DFT results

## ZrCuIn in F-43m
DFT-r2SCAN results
lowest zone-center optical phonon frequency (negative if imaginary): 174.6 cm-1

## Ga₂AlAs₃ in P31m, no. 157
PET-OMat-S (machine-learned potential) results
lowest zone-center optical phonon frequency (negative if imaginary): 59.13 cm-1
average κ_L at 300 K: 25.07 W m⁻¹ K⁻¹
lattice thermal conductivity perpendicular to the c axis at 300 K: 25.32 W m⁻¹ K⁻¹
c-axis phonon thermal conductivity κ_ph at T = 300 K: 24.59 W m⁻¹ K⁻¹
average κ_L at 300 K (isotopically pure): 25.42 W m⁻¹ K⁻¹

## Ti₂Al in P6₃/mmc, no. 194
PET-MAD-S 1.6 (machine-learned potential) results
lowest zone-center optical phonon frequency (negative if imaginary): 142.4 cm-1

## Cd3S2Se in Immm, at 1.5 GPa
DFT-r2SCAN results
lowest zone-center optical phonon frequency (negative if imaginary): 64.90 cm-1